the Σ57 STGB with boundary plane (558) and tilt axis [1-10] in bcc molybdenum was studied in r²SCAN (remark: not checked against measurements), where its W_sep (work of separation) equals 4.72 J m⁻².